| Crystal | Symmetry | Case | Method | Remark | Result |
|---|---|---|---|---|---|
| BaNiO2 | Cmcm | (100) surface, 8.4 Å film | HSE06 | doubtful: it includes the strain energy of another functional's geometry | E_surf 1.35 J/m2 |
| tetragonal MoRh2Zn intermetallic | P4/mmm, No. 123 | (110) slab, 3.9 Å thin film | r2SCAN+rVV10 | - | D(E) averaged from about 0.2 eV below to about 0.2 eV above EF 1.151 states/eV per atom |
| hexagonal Ag3Te (silver telluride) | P6_3/mmc, No. 194 | (0001) slab, 9.5 Å thin film | HISS | - | D(E) averaged from about 0.2 eV below to about 0.2 eV above EF 0.225 states/eV per atom |
| RbPO2H2 | Pnma | Se substituting for O, 1 in 16 | HSE06 | doubtful: the cell isn't fully relaxed | calculated widest DOS gap near the Fermi level EF 5.407 eV; calculated highest occupied to lowest unoccupied eigenvalue gap 5.407 eV |
| tetragonal Fe5GaAl2 intermetallic | I4/mmm, No. 139 | neutral missing gallium atom (v_Ga), supercell of 32 atoms | HSE06 | - | D(E) averaged from about 0.4 eV below to about 0.4 eV above EF 0.326 states/eV per atom; DOS spin polarization near EF -30.76 %; total spin moment per cell 50.45 Bohr magnetons; largest atomic spin magnetic moment 2.924 Bohr magnetons |
| trigonal CoPtNi2Si5 (cobalt platinum nickel silicide) | P3m1, No. 156 | (11-20) slab, 3.7 Å thin film | r2SCAN+rVV10 | - | D(E) averaged from about 0.2 eV below to about 0.2 eV above EF 0.313 states/eV per atom; DOS spin polarization near EF -6.07 %; largest atomic spin magnetic moment 1.585 Bohr magnetons |
| AgCuSb | P4/nmm | Si substituting for Sb, 1 in 8 | r²SCAN | - | D(E) averaged from about 0.4 eV below to about 0.4 eV above EF 0.314 states/eV per atom |
| tetragonal Y2Pt3PdGe4 (yttrium platinum palladium germanide) | P-4m2, No. 115 | neutral missing germanium atom (v_Ge) (site 3 of 3), supercell of 30 atoms | r²SCAN | - | D(E) averaged from about 0.4 eV below to about 0.4 eV above EF 0.455 states/eV per atom |
| (110) tetragonal Ga2PSb surface | I-42d, No. 122 | 12.3 Å thin film | r²SCAN | - | E_surf 0.70 J/m2 |
| tetragonal GeMo2Si7W2 | P4mm, No. 99 | neutral tungsten antisite on the molybdenum site (W_Mo) (next to 1 Ge and 9 Si), supercell of 48 atoms | HSE12s | - | D(E) averaged from about 0.4 eV below to about 0.4 eV above EF 0.076 states/eV per atom |
| trigonal SeTe7TiZr3 | P3m1, No. 156 | neutral titanium antisite on the tellurium site (Ti_Te) (site 6 of 7), 36-atom cell, chemical potentials of the pure elements | r2SCAN+D3(BJ)-ATM | - | formation energy E_f 3.76 eV |
| FeCoNiB3 | Pm | neutral Co vacancy (site 1 of 2), 48-atom cell | PBEsol+DMFT | - | largest long-lived d-shell local moment in the paramagnetic state 0.552 Bohr magnetons; max. instantaneous d moment 1.776 Bohr magnetons |
| FeCo2Ni | R3m | (11-20) surface, 7.4 Å film | PBEsol | - | average nearest-neighbor distance 2.365 Å; slab thickness between the outermost nuclei 6.155 Å; shortest interatomic contact 2.321 Å |
| Sc3AlO6 | Cmc21 | S substituting for O (site 2 of 4), 4.17% S | DD-r2SCANH | - | calculated widest DOS gap near the Fermi level EF 6.398 eV; calculated highest occupied to lowest unoccupied eigenvalue gap 6.398 eV |
| trigonal InGaAlN3 (indium gallium aluminum nitride) | P3m1, No. 156 | - | r²SCAN | - | calculated widest DOS gap near the Fermi level EF 1.191 eV; calculated highest occupied to lowest unoccupied eigenvalue gap 1.191 eV |
| monoclinic TiNb5 intermetallic | C2/m, No. 12 | - | LDA | - | D(E) averaged from about 0.4 eV below to about 0.4 eV above EF 1.478 states/eV per atom |
| orthorhombic VNbO4 (vanadium niobium oxide) | Pmma, No. 51 | - | HISS | - | calculated electronic band gap 1.91 eV |
| Pt2SSe3 | - | neutral Se vacancy (site 6 of 6) in a sheet, 36-atom cell | HSE06 | - | distance between the outermost atomic planes 2.861 Å; average displacement of first-nearest-neighbor atoms away from the defect site -0.030 Å; maximum host-atom displacement 0.101 Å |
| rhombohedral MnPdTe2 (manganese palladium telluride) | R3m, No. 160 | - | rVV10 | - | lowest optical-branch frequency at the BZ center (negative for an imaginary mode) 63.04 cm-1 |
| orthorhombic Ti3Ta intermetallic | Imm2, No. 44 | - | r²SCAN | - | atomic volume 17.5 Å³/atom |
| Ta5W4Ru | P4/mmm | - | PBEsol | - | ΔHf -0.17 eV per atom |
| cubic NbCo4Au intermetallic | F-43m, No. 216 | neutral hydrogen in an interstitial position (H_i), supercell of 24 atoms | r²SCAN | - | D(E) averaged from about 0.4 eV below to about 0.4 eV above EF 0.886 states/eV per atom; DOS spin polarization near EF -47.46 %; total spin moment per cell 23.36 Bohr magnetons; largest atomic spin magnetic moment 1.832 Bohr magnetons |
| (100) orthorhombic OSrTeZn surface | Cmc2_1, No. 36 | 4.2 Å thin film | r²SCAN | - | electron affinity χ 2.53 eV |
| tetragonal BaAu2GaAl intermetallic | P4/nmm, No. 129 | - | r2SCAN+SOC | doubtful: it includes the strain energy of another functional's geometry | ΔHf -0.66 eV per atom |